First-principles data

Crystal, Symmetry, System, Method, Shortest C-W distance [Å], Distance of C from the nearest ideal W site [Å]
tungsten (W), #229, "interstitial C atom, most stable position, C coordination: 6 W", r2SCAN, 1.93, 1.59